{"formula": "Zn₂Zr₃", "sg": "P4₂/mnm, no. 136", "xc": "PBE", "net magnetization [μB per atom]": 0.00}
{"formula": "AsS₄Tl₅", "sg": "Cm, no. 8", "xc": "r²SCAN+rVV10", "net magnetization [μB per atom]": 0.00}
{"formula": "Bi₃LuO₆", "sg": "R3, no. 146", "xc": "r²SCAN+rVV10", "net magnetization [μB per atom]": 0.00}
{"formula": "Ag₁₃Mg₇", "sg": "P2/m, no. 10", "xc": "r2SCAN", "net magnetization [μB per atom]": 0.00}
{"formula": "AgF₇V", "sg": "C2/c, no. 15", "xc": "r2SCAN", "net magnetization [μB per atom]": 0.00}
{"formula": "CdLi₂O₂", "sg": "Fdd2, no. 43", "xc": "HSE06", "net magnetization [μB per atom]": 0.00}
{"formula": "anhydrous cadmium sulfate", "sg": "Cmcm, no. 63", "xc": "r2SCAN", "net magnetization [μB per atom]": 0.00}
{"formula": "LiYbSb", "sg": "P-62m", "xc": "r2SCAN", "net magnetization [μB per atom]": 0.00}
{"formula": "HgNaSb", "sg": "P6₃/mmc, no. 194", "xc": "PBE", "net magnetization [μB per atom]": 0.00}
{"formula": "PbTa2O6", "sg": "C2/c", "xc": "PBE", "net magnetization [μB per atom]": 0.00}
{"formula": "LiPt₂", "sg": "Fm3̄m, no. 225", "xc": "r2SCAN", "net magnetization [μB per atom]": 0.00}
{"formula": "AuNaO₂Zn", "sg": "P4/nmm, no. 129", "xc": "HSE06", "net magnetization [μB per atom]": 0.00}